A neutral Ni vacancy in CaNi2O4 in C2/c (28-atom cell) was studied in LAK, where its M_tot per cell equals 2 Bohr magnetons and its largest on-site spin moment equals 0.879 Bohr magnetons.
Within PBEsol, a neutral nitrogen vacancy (site 3 of 3) in Zr6CN5 in P-3m1 (supercell size: 36 atoms) is found to have a density of states within about 0.4 eV of the Fermi energy of 0.294 states/eV per atom.